{"compound": "interstitial hydrogen in amorphous indium tin zinc oxide (In:Sn:Zn = 4:1:1)", "system": "averaged over samples", "method": "r2SCAN + transition-state theory", "remark": "a learned potential made the glass; the activation energy is too high, to judge by measurements on In-Ga-Zn oxides", "E_a from an Arrhenius fit of the defect diffusivity over 100–400 °C, charge state +1 [eV]": 1.14}
{"compound": "monoclinic hafnia", "space_group": "P2_1/c, monoclinic", "system": "substitutional Ca on the Hf site complexed with substitutional Nb on the Hf site, charge 0, spin 1/2, about C1 symmetry, nucleus: O with 3 Hf at 2.04 to 2.16 Å, 2.61 Å from the atom with the most spin", "method": "HSE", "remark": "this charge is never the stable one", "isotropic ¹⁷O hyperfine constant A_iso [MHz]": -15.8, "uniaxial hyperfine constant b of the oxygen-17 nucleus (A∥ = a + 2b) [MHz]": -15.3, "¹⁷O NQCC [MHz]": -1.57, "EFG asymmetry parameter η": 0.51, "atomic spin population (Voronoi partitioning) [electrons]": 0.088, "PAW-sphere s spin population of the atom [electrons]": 0.003}